First-principles data

crystal; system; method; remark; defect charge stable across the Si bandgap [e]
interstitial O near the interface of SiO2 on Si(001) under 1.5% biaxial tension; 8.3 Å into the Si from interface 1, bonded to 2 Si at charge 0; HSE06; "one site in one model; shallow levels aren't counted"; 0.00